Simulation summary

## Sn2SeS3 (R-3m), -2.4% (0001) biaxial strain
MACE-MPA-0 (machine-learned potential) results
E_strain: 8.150 meV/atom
average in-plane stress (tensile positive): -2.303 GPa

## Cu2PtNiSr4P4 (Imm2), +1% (001) biaxial strain
r2SCAN results
E_strain: 1.873 meV/atom
average in-plane stress (tensile positive): 1.528 GPa

## Sn3GeO8 (P-4m2), +1% biaxial strain in the (110) plane
r²SCAN+D3(BJ)-ATM results
E_strain: 1.652 meV/atom
average in-plane stress (tensile positive): 2.069 GPa

## Al2Ga5SbAs6 (R3m), under uniaxial strain of +3% in the [11-20] direction
r2SCAN results
E_strain: 7.126 meV/atom
axial stress under uniaxial loading (tensile positive): 3.143 GPa

## hafnon (HfSiO4), under uniaxial strain of -2% in the [110] direction
PBEsol results
E_strain: 2.165 meV/atom
axial stress under uniaxial loading (tensile positive): -3.188 GPa

## Al2CaTe4 (P4/nbm), +0.5% (001) biaxial strain
SevenNet-l3i5 (machine-learned potential) results
E_strain: 0.239 meV/atom
average in-plane stress (tensile positive): 0.237 GPa

## HP-clinoenstatite MgSiO3, -0.75% (001) biaxial strain
r2SCAN results
E_strain: 0.862 meV/atom
average in-plane stress (tensile positive): -1.862 GPa

## InScY2N4 (Cmmm), under uniaxial strain of -3% in the [010] direction
r2SCAN results
E_strain: 10.18 meV/atom
axial stress under uniaxial loading (tensile positive): -8.256 GPa